First-principles data

magnesium oxide, Pb incorporated on the Mg sublattice (PbMg), charge +1, spin 1/2, about Oh symmetry by r2SCAN on HSE06 geometries => spin population summed over all Mg atoms 0.03 electrons, spin population summed over all O atoms 0.69 electrons, spin population summed over all Pb atoms 0.28 electrons